formula & space group & method & remark & volume [Å³/atom] \\
\hline
orthorhombic AlInS$_3$ & Cmc2$_1$, orthorhombic & rVV10 & - & 23 \\
CdGe2O5 & P-1 & HSE06 & - & 11 \\
orthorhombic Ir$_2$VTiY & F222, orthorhombic & PBEsol & doubtful: it relaxed to a cell whose proportions differ from the given one's by over 8% & 18 \\
NaSi5Ge & Cmc21 & PBEsol & - & 19 \\